Simulation summary

| crystal | space group | system | functional | average nearest-neighbor distance [Å] | slab thickness d between the centres of the outermost atoms [Å] | minimum nearest-neighbour distance [Å] |
|---|---|---|---|---|---|---|
| NaCl-type YS | - | (001) surface plane, 8.3 Å film | PBE | 2.677 | 5.891 | 2.574 |
| VNbO4 | No. 119 | (100) surface plane, 3.9 Å film | PBEsol | 1.862 | 2.491 | 1.802 |